Calculated properties

Calculations on nitrogen incorporated in place of oxygen in an amorphous InGaZnO₄ network quenched at 3 kelvin per picosecond (where the host O had one 1.97 Å bond to Zn and three bonds to In of 2.10, 2.27 and 2.45 Å) with r²SCAN (remark: a learned potential made the glass; not checked against measurements, and a related check on crystals missed; the RPA puts such levels lower in energy; one site in one model) yield an E_CBM - E(+1/-1) of 0.54 eV.